First-principles data

With r²SCAN shifted to the HSE06 gap, we obtain for Tl3AgBe2F8 [P-3m1, trigonal] an onset of direct absorption at 1 per μm of 5.27 eV, a calculated onset above band gap of 0.29 eV, an onset of direct absorption at 10 per μm of 5.56 eV, a direct absorption at 589 nm of 0.00 per μm and an efficiency of an ideal solar cell 0.5 μm thick by direct absorption of 0.0 %.
Calculations on WRu5Ga4 [P4/mmm] with r2SCAN yield a unscreened plasma energy of free electrons of 5.50 eV, a least unscreened plasma energy over polarisations of 3.14 eV, a lowest plasmon of 22.16 eV, a sunlight absorbed by an opaque piece of 43 %, a daylight through a 10 nm film of 24 % and a width of hyperbolic range of 0.00 eV.
Calculations on TaV5C3 [C2/m, monoclinic] with r2SCAN yield an interband ε2 (3 eV) of 15 and an interband ε2 (5 eV) of 9.6.
Calculations on AgAu6Zn2 [C2/m, monoclinic] with r2SCAN (remark: metallic, and in good metals electrons carry most of the heat) yield a bulk over shear modulus of 7.53, a longitudinal sound speed of 3.15 km/s, a transverse sound speed of 1.06 km/s, a mean sound speed of 1.20 km/s, a Debye temperature of 140 K and a minimum lattice thermal conductivity of 0.45 W/(m K).
With r2SCAN, we obtain for Sc2FeRuRh4B2 [P4/mbm, tetragonal] a mean Bader charge (Sc) of 1.63 e, a mean Bader charge (Fe) of 0.58 e, a mean Bader charge (Ru) of -0.47 e, a mean Bader charge (Rh) of -0.75 e and a mean Bader charge (B) of -0.19 e.
Calculations on Zr3Au2Al [Fd-3m, cubic] with r2SCAN yield a nearest neighbours (Au–Al) of 2.71 Å and a nearest neighbours (Zr–Au) of 2.87 Å.
Calculations on NbRhPd2 [P4/mmm, tetragonal] with r2SCAN yield a colour CIELAB (L*) of 84, a colour CIELAB (a*) of 1, a colour CIELAB (b*) of -1 and a colour CIELAB (C*) of 1.
Calculations on Sr4Mg3F14 [P-62m, hexagonal] with r2SCAN yield a bulk modulus of 79 GPa.
With r²SCAN+U, we obtain for A-site-ordered perovskite SrCu3Ti4O12 a nearest neighbours (Ti–O) of 1.97 Å, a nearest neighbours (Cu–O) of 1.98 Å and a nearest neighbours (Sr–O) of 2.64 Å.
Calculations on Ni8GaP2 [P-1, triclinic] with r2SCAN yield a states at the Fermi level of 0.60 per eV per atom.
Calculations on C15H17F2NO [P-1, triclinic] with HSE06 yield a calculated least direct gap of 4.81 eV and a calculated band gap with spin-orbit coupling of 4.62 eV.
With r2SCAN, we obtain for MgNiIn4 [Cmcm, orthorhombic] a nearest neighbours (Ni–In) of 2.66 Å, a nearest neighbours (Mg–Ni) of 2.84 Å and a nearest neighbours (In–In) of 2.93 Å.
Calculations on Ca2IrGa2 [C2/c, monoclinic] with r2SCAN yield a width of hyperbolic range of 0.00 eV and a mean interband ε2 from 800 to 2500 nm of 33.
With r²SCAN+rVV10, we obtain for H2SO4 [C2/c] a gap slope with pressure of 107 meV/GPa, a calculated gap slope with log volume of -1.83 eV, a calculated least direct gap slope with log volume of -2.97 eV and a hydrostatic bulk modulus of 17.1 GPa.
With r2SCAN, we obtain for Ti5PdPt2 [P-4m2, tetragonal] a bulk modulus of 178 GPa.
Calculations on RbKPtC2 [P3m1, trigonal] with r2SCAN yield a distance to the next valence band of 0.00 eV.
Calculations on Ca4AgSnN2 [Amm2, orthorhombic] with r2SCAN yield a nearest neighbours (Ca–N) of 2.37 Å and a nearest neighbours (Ag–Sn) of 2.75 Å.
With r2SCAN, we obtain for Ca4SbAsO [I4mm, tetragonal] a mean Bader charge (Ca) of 1.43 e, a mean Bader charge (Sb) of -2.10 e, a mean Bader charge (As) of -2.10 e and a mean Bader charge (O) of -1.54 e.
With r2SCAN, we obtain for MgHfZnIn [Pmmm, orthorhombic] a nearest neighbours (Hf–Zn) of 2.98 Å and a nearest neighbours (Mg–In) of 2.98 Å.
With r2SCAN, we obtain for SnIrSe [P2_1/c, monoclinic] a bulk over shear modulus of 1.65, a longitudinal sound speed of 4.74 km/s, a transverse sound speed of 2.74 km/s, a mean sound speed of 3.05 km/s, a Debye temperature of 332 K and a minimum lattice thermal conductivity of 0.76 W/(m K).
With r2SCAN, we obtain for Na3PtIn3O8 [R-3m] a nearest neighbours (Pt–O) of 2.04 Å, a nearest neighbours (In–O) of 2.19 Å and a nearest neighbours (Na–O) of 2.42 Å.
With r2SCAN, we obtain for La2W2O9 [P-1, triclinic] a bulk over shear modulus of 2.41, a longitudinal sound speed of 4.62 km/s, a transverse sound speed of 2.39 km/s, a mean sound speed of 2.67 km/s, a Debye temperature of 334 K and a minimum lattice thermal conductivity of 0.92 W/(m K).
Calculations on RbCuPdSe5 [P21/m] with HSE06 yield a calculated band gap of 1.77 eV.
Calculations on CuCrZrS4 [P2] with r²SCAN shifted to the HSE06 gap yield a refractive index at 589 nm (along b) of 3.94, a refractive index at 589 nm (at 45° from c) of 3.97 and a refractive index at 589 nm (at 38° from a) of 4.26.